Calculated properties

Crystal  System  Theory  Remark  Result
O vacancy in a stack of orthorhombic Hf0.5Zr0.5O2 between W(001) electrodes with 6.0 more O per nm²  sheet concentration of 7.5×10¹³ cm⁻² in orthorhombic-phase Hf0.5Zr0.5O2, 8.9 Å from the electrode's outer atomic plane at interface 2, site with bonds to 2 Hf and 1 Zr  hybrid DFT (HSE06)  one site in one model  number of electrons transferred from the defect to the electrode (Bader) 0.85; min. Zr-Hf dist. across vacancy 3.89 Å
interstitial H atom in a stack of amorphous SiO2 between two Mo(110) electrodes, with 1.8 excess O atoms per nm²  1.0 Å from the outermost atomic plane of the electrode at interface 1, 8.9×10¹³ cm⁻²  DFT (r2SCAN)  one site in one model  number of electrons transferred from the defect to the electrode (Bader) -0.45; nearest-neighbor distance of the H atom, to Mo 1.92 Å; Bader charge on H -0.47 e
Y_Hf in the Ti3AlC(001)/m-HfO2(001)/Ti3AlC(001) stack  site 2.9 Å from the electrode's outer plane (interface 1), 6 O neighbours, 7.5×10¹³ /cm²  LAK  one site in one model  number of electrons transferred from the defect to the electrode (Bader) -0.15; Bader charge on Y 2.21 e
Al_Hf in a stack of (010)-oriented m-HfO2 between (001)-oriented TiN electrodes with an O excess of 7.5 nm⁻²  in monoclinic HfO2, 3.4 Å from the outermost electrode layer at interface 1, site with 7 O nearest neighbours, areal density 9.4×10¹³ cm⁻²  LAK  one site in one model; the defect moves or rebonds away from this site  number of electrons transferred from the defect to the electrode (Bader) -0.33; Bader charge on Al 2.60 e
La in place of Hf in the TiN(111)/Hf0.5Zr0.5O2 (orthorhombic)/TiN(111) heterostructure with a surplus of 5.6 O per nm²  in Hf0.5Zr0.5O2 (orthorhombic), d = 7.7 Å from the electrode surface plane at interface 1, site coordinated to 7 O, 6.3×10¹³ defects per cm²  DFT (r2SCAN)  one site in one model; another charge is nearly as low  number of electrons transferred from the defect to the electrode (Bader) -0.38; Bader charge on La 2.14 e; nearest-neighbor distance of the La atom, to O 2.25 Å
oxygen vacancy in an W(110)/m-HfO2(010)/W(110) electrode stack  d = 1.7 Å from the electrode's outermost plane, interface 1, 1 Hf + 2 W coordination, 9.4×10¹³ cm^-2  DFT (PBEsol)  one site in one model  number of electrons transferred from the defect to the electrode (Bader) 0.94
O vacancy in a stack of amorphous HfO2 and amorphous SiO2 between TiN(001) electrodes with 1.7 more O per nm²  distance 2.0 Å to the electrode's outermost atomic plane, interface 2 with amorphous SiO2, bonds to 1 Si + 1 Ti, 8.6×10¹³ cm⁻²  DFT (r2SCAN)  one site in one model  number of electrons transferred from the defect to the electrode (Bader) 0.22; min. Si-Ti dist. across vacancy 2.87 Å
H interstitial in a stack of monoclinic HfO2(001) between two TaC(001) electrodes  1.9 Å from the outermost atomic plane of the electrode at interface 1, 7.5×10¹³ cm⁻²  LAK  one site in one model  number of electrons transferred from the defect to the electrode (Bader) -0.47; Bader charge on H -0.61 e